DFT-r2SCAN gives Zn2Be7S8 [P-4m2] a computed least direct gap of 1.99 eV.

DFT-r2SCAN gives TiTaTc2 [Fm-3m] a net moment of 0.00 μB/atom.

Meep, on r2SCAN with the gap of HSE06 gives TiO2-OI an efficiency of a flat lens's zone at 532 nm of 67 %.

DFT-r2SCAN predicts that ThNiSi [P63/mmc] has a density of 9.07 g/cm³, a cohesive energy of 5.91 eV/atom and a states at Fermi level of 0.709 per eV per atom.

r2SCAN+rVV10 predicts that KNaRuOsO6 [R-3] has an energy of formation of -1.46 eV/atom.

DFT-r2SCAN predicts that LiGa3Al6SnAs10 [R3m] has an energy of formation of -0.54 eV/atom.

DFT-r2SCAN predicts that OsTc3N2 [P3m1] has a net moment of 0.00 μB/atom.

DFT-HSE06 gives HgAl2SiAs4 [Pmn21] an energy of formation of -0.33 eV/atom.

r2SCAN+rVV10 predicts that NaLiCuAsS4 [I-4] has a bulk modulus of 42 GPa.

r2SCAN+D4 predicts that Zr4N3Cl2 [P-3m1] has an energy above competing phases of 25 meV/atom and a states at Fermi level of 0.49 per eV per atom.

r2SCAN+U gives NiO(OH) [Cm] a volume of 8.2 Å³/atom.

r2SCAN+rVV10 predicts that Th4As5S3 [P4mm] has a volume of 22.8 Å³/atom.

DFT-r2SCAN predicts that Ge9O3N10 [P21/m] has an energy of formation of -0.47 eV/atom.

DFT-HSE06 gives CaSnSe2 [P4/mmm] an energy of formation of -1.30 eV/atom.

Boltzmann equation in r2SCAN, with Mg's mass set to 65.4 gives MgZnO2 [P3m1] (temperature: 300, mass of: Mg, mass: 65.4) a share of the lattice thermal conductivity that is tunnelling between modes at 300 K by the Boltzmann equation in r2SCAN, with one element's mass changed of 0.19 %, a share of the heat-carrying phonons' scattering that is by four-phonon collisions at 300 K by the Boltzmann equation in r2SCAN, with one element's mass changed of 8.1 %, a free path beyond which half of the heat is carried at 300 K by the Boltzmann equation in r2SCAN, with one element's mass changed of 103.5 nm, a lattice thermal conductivity along a at 300 K by the Boltzmann equation in r2SCAN, with one element's mass changed of 49.88 W/(m K), a lattice thermal conductivity along b at 300 K by the Boltzmann equation in r2SCAN, with one element's mass changed of 49.88 W/(m K) and a lattice thermal conductivity along c at 300 K by the Boltzmann equation in r2SCAN, with one element's mass changed of 45.92 W/(m K).

DFT-r2SCAN gives a (31-1) slab of WNiB2 [C2/m] (without spin polarization) a work function of 4.97 eV.